Within PBEsol, the (11-20) surface of Sn2GeSi (space group R3m) (4.3 Å film, hydrogen-capped) is found to have an IP of 4.91 eV.